Task: estimate the r2SCAN result for the ZrNi3/GaN(0001) metal-semiconductor junction.
Answer: γ_int 1.61 J m-2

Task: estimate the r2SCAN result for the TaAl3/AlGaN2(000-1) metal-semiconductor junction.
Answer: γ_int 0.61 J m-2

Q: What does r2SCAN give for the CrSi/Si(111) metal-semiconductor junction, with Ag segregation?
A: The γ_int is 1.05 J m-2.

Q: What does r2SCAN give for the ReB2/6H-SiC(000-1) metal-semiconductor junction?
A: The γ_int is 2.14 J m-2.

Task: estimate the r2SCAN result for the MoNi3/diamond(100) metal-semiconductor junction.
Answer: γ_int 4.34 J m-2

Task: estimate the r2SCAN result for TiN on CdTe(110).
Answer: γ_int 1.54 J m-2

Task: estimate the r2SCAN result for the Ru/ZnS(001) metal-semiconductor junction.
Answer: γ_int 1.91 J m-2

Q: What does r2SCAN give for the Hf4CuSi4/Ge(100) metal-semiconductor junction?
A: The γ_int is 0.91 J m-2.

Task: estimate the r2SCAN result for the ErSi/CdS(0001) metal-semiconductor junction.
Answer: γ_int -1.51 J m-2

Task: estimate the r2SCAN result for the MgIn/Si(110) metal-semiconductor junction.
Answer: γ_int 0.72 J m-2

Q: What does r2SCAN give for Ti5Si3 on Si(111), with segregated Al?
A: The γ_int is 0.95 J m-2.

Task: estimate the r2SCAN result for ZrSi on O-terminated diamond(111).
Answer: γ_int -4.51 J m-2

Q: What does r2SCAN give for VSb2 on GaN(0001)?
A: The γ_int is 1.40 J m-2.

Task: estimate the r2SCAN result for CoSi on Si(110), with segregated Al.
Answer: γ_int 1.50 J m-2

Task: estimate the r2SCAN result for the PdSi/CdTe(001) metal-semiconductor junction.
Answer: γ_int 0.69 J m-2

Q: What does r2SCAN give for the ScPd/3C-SiC(100) metal-semiconductor junction?
A: The γ_int is 1.27 J m-2.

Task: estimate the r2SCAN result for the ScNi2Ga/CdZnTe2(001) metal-semiconductor junction.
Answer: γ_int 0.02 J m-2

Task: estimate the r2SCAN result for the V2C/4H-SiC(000-1) metal-semiconductor junction.
Answer: γ_int 2.62 J m-2

Q: What does r2SCAN give for Sc5Si3 on Si(110), with segregated O?
A: The γ_int is -1.05 J m-2.

Q: What does r2SCAN give for the HfSi/Si(111) metal-semiconductor junction, with Y segregation?
A: The γ_int is 0.40 J m-2.

Q: What does r2SCAN give for the Hf2Ni/ZnO(0001) metal-semiconductor junction?
A: The γ_int is -5.40 J m-2.

Task: estimate the r2SCAN result for the TiNi2Ga/GaSb(100) metal-semiconductor junction.
Answer: γ_int 0.90 J m-2

Q: What does r2SCAN give for the ScGa2/ZnTe(001) metal-semiconductor junction?
A: The γ_int is 0.07 J m-2.

Task: estimate the r2SCAN result for the IrSi/GaN(000-1) metal-semiconductor junction.
Answer: γ_int 0.93 J m-2